Computed values

DFT-r2SCAN gives CaCoIn5 (space group P4/mmm, No. 123) a N_3d(E_F) of Ca in states/(eV·Ca atom) of 0.27, a N_3d(E_F) of Co in states/(eV·Co atom) of 0.78, a N_5s(E_F) of In in states/(eV·In atom) of 0.046 and a N_5p(E_F) of In in states/(eV·In atom) of 0.21.